## calcium nickel copper silicide CaNiCuSi₂ [I4̄m2], neutral Vac(Cu) center, 25-atom supercell, referenced to the pure elements
DFT-r2SCAN results
defect formation energy: 1.2 eV

## β-tungsten diphosphide, Ca(W) center, 1 in every 12 substituted
DFT-r2SCAN results
density of states within about 0.4 eV of the Fermi level: 0.225 states/eV per atom

## Ba3CaW2O6F8 [P1]
DFT-r2SCAN results
remark: doubtful: it includes the strain energy of another functional's geometry
energy of mixing from Ba2WO3F4 and Ca2WO3F4 in the Cc structure: 4.694 meV/atom

## intermetallic RhZn₂Ga [P6₃/mmc], neutral Cᵢ center, 32-atom supercell
DFT-r2SCAN results
largest shift of a host atom: 2.371 Å

## ZrTiPd14 [P4/mmm], neutral Ti-on-Pd antisite (site 3 of 5), 32-atom cell
HISS results
density of states within about 0.4 eV of the Fermi level: 0.402 states/eV per atom

## Ti₂SiAsTe₂ [P4̄m2], free-standing 2D crystal, number of layers: 1
rVV10 results
work function: 4.8 eV

## rubidium sodium rhodium bromide Rb₂NaRhBr₆ [P3̄m1], neutral Fᵢ center, 30-atom supercell
DFT-r2SCAN results
computed gap between filled and empty levels: 0.000 eV

## hafnium zirconium germanide HfZrGe₂ [R3̄m], neutral Zr(Hf) center, 28-atom supercell, referenced to the pure elements
DFT-PBEsol results
defect formation energy: -0.3 eV

## intermetallic PtCu₃Zn₄ [Pmma], neutral Cᵢ center, 32-atom supercell, referenced to the pure elements
DFT-PBEsol results
defect formation energy: 3.0 eV

## zirconium iron silicide ZrFe₂Si [Fm3̄m], Bi(Si) center, 1 in every 8 substituted
DFT-r2SCAN results
remark: doubtful
lattice constant a: 5.949 Å
mean distance from the doped site to its 8 nearest neighbours: 2.659 Å
change in volume per atom: 2.967 %

## intermetallic Ca₂Pt₄GaSn₃ [P4̄m2], neutral Hᵢ center, 30-atom supercell, referenced to the pure elements
DFT-HSE06 results
remark: doubtful: it includes the strain energy of another functional's geometry
defect formation energy: 0.0 eV

## strontium aluminum arsenide SrAl₂As₂ [R3̄m]
PBEsol0 results
computed widest gap near the Fermi level: 1.137 eV
computed gap between filled and empty levels: 1.137 eV

## Zr₆SiGe₅ [C2]
DFT-PBEsol results
volume: 18 Å³/atom

## V3Co5 [Cmmm]
DFT-PBEsol results
density of states within about 0.4 eV of the Fermi level: 1.146 states/eV per atom
spin polarisation near the Fermi level: 0.40 %
largest spin moment on one atom: 0.044 μB

## intermetallic MgAuZn₂ [I4/mmm]
HISS+SOC results
density of states within about 0.2 eV of the Fermi level: 0.147 states/eV per atom

## CoCu2Al3 [P3m1], (11-20) surface, 5.4 Å film
DFT-HSE06 results
density of states within about 0.2 eV of the Fermi level: 0.244 states/eV per atom
spin polarisation near the Fermi level: 14.95 %
largest spin moment on one atom: 1.827 μB

## Ni₆BSi₂ [P31m], neutral B(Ni) center (12-fold site), 27-atom supercell, referenced to the pure elements
DFT-r2SCAN results
defect formation energy: 1.5 eV

## BaSeS [Cmcm], neutral Vac(Se) center, 30-atom supercell, referenced to the pure elements
HSE06+D3(BJ) results
remark: doubtful: it includes the strain energy of another functional's geometry
defect formation energy: 0.6 eV

## yttrium indium selenide Y₄InSe₃ [I4/mmm]
r2SCAN+rVV10 results
density of states within about 0.2 eV of the Fermi level: 0.263 states/eV per atom

## HgZn4SeTe4 [R3m], (11-20) surface, 6.4 Å film
PET-OMat-S+D3(BJ) (machine-learned potential) results
surface energy: 0.4 J/m2

## Pd₄K₅Rb₃S₄Se₄ [P1]
AM05 results
remark: doubtful: it includes the strain energy of another functional's geometry
energy of mixing from Rb2PdSSe and K2PdSSe in the Cm structure: 3.299 meV/atom

## intermetallic SrCaRhGa [R3m], (112̄0) slab, 4.3 Å slab
DFT-HSE06 results
remark: doubtful: it includes the strain energy of another functional's geometry
surface energy: 0.6 J/m2

## tantalum niobium carbide Ta₃NbC₅ [Cm]
DFT-r2SCAN results
density: 10.60 g/cm³
mean distance to the nearest neighbour: 2.153 Å
lattice constant a: 9.973 Å
lattice constant b: 4.378 Å
lattice constant c: 7.052 Å
β of the conventional cell: 134.9 °

## Sn₃TeSe₈ [R3̄m], free-standing 2D crystal, 2 monolayers
DFT-r2SCAN results
ionization energy: 5.7 eV

## intermetallic Ca₂AuBi [Fm3̄m], (110) slab, 5.3 Å slab
LAK results
ionization energy: 3.3 eV

## Hf2ZnC [P63/mmc], (10-10) surface, 5.6 Å film
DFT-PBEsol results
surface energy: 2.1 J/m2

## Sc₄CSeS₂ [I4/mmm]
PET-OMat-S (machine-learned potential) results
remark: doubtful: the cell and its end members may not have kept one structure
energy of mixing from Sc4CS3 and Sc4CSe3 in the I4/mmm structure: 4.679 meV/atom

## nickel bismuth oxide NiBi₂O₆ [P4₂/mnm], (001) slab, 4.9 Å slab
DFT (LDA) results
net moment: 0.2 μB/atom

## Al2BP2As [P3m1], neutral B vacancy, 54-atom cell, from the pure elements
DFT-PBEsol results
defect formation energy: 1.6 eV

## cesium mercury indium chloride CsHgInCl₆ [P312], (112̄0) slab, 6.8 Å slab
DFT-r2SCAN results
ionization energy: 7.8 eV

## intermetallic Hf₃Pt₂NiAl₃ [P31m], neutral Ni(Pt) center, 27-atom supercell
HISS results
density of states within about 0.4 eV of the Fermi level: 0.218 states/eV per atom

## intermetallic Fe₄Pt₃Pd₂ [C2/m], (100) slab, 8.0 Å slab
vdW-DF-cx results
remark: doubtful
spin polarisation near the Fermi level: -69.87 %